First-principles data

formula & symmetry & theory & lowest Γ-point phonon frequency excluding acoustic modes (imaginary reported as negative) [cm⁻¹] \\
\hline
GeSi4 & R3m & PET-OMat-S (machine-learned potential) & 64.38 \\